Q: What does PBEsol on r²SCAN+rVV10 geometries give for an MFM capacitor at V = 0 (film: Pca21 Hf0.5Zr0.5O2 (001), both electrodes: Mo (110)) (8 cation planes thick, ordered alloy, bcc Mo strained to fit the film, abrupt single-domain model, polarization counted from cubic fluorite, with Mo in place of all the outermost cations and 1 O added for each outermost cation at its top interface, polarized away from the top interface) (remark: the same calculation in HSE06 missed its lab check; sensitive to spin; the film became distorted at an interface)?
A: The electron SBH at the interface on the tail side of the polarization vector is 2.34 eV, the electron Schottky barrier height with polarization pointing toward the interface is 1.17 eV, the E_F − E_V at the interface that the polarisation points away from is 1.71 eV and the Φ_p (P pointing toward the interface) is 2.88 eV.

Task: estimate the DFT-HSE06 result for Mn on Al's site in α-Al2O3 (R-3c) (charge +1, spin 3/2, about C3 symmetry, nucleus: O with 3 Al at 1.88 to 2.02 Å and 1 Mn at 1.92 Å, 1.92 Å from the atom with the most spin, mean of 3 alike) (remark: the sign means little, as η is near 1).
Answer: quadrupolar coupling constant χ of oxygen-17 -3.44 MHz and asymmetry parameter of the electric-field-gradient (EFG) tensor 0.92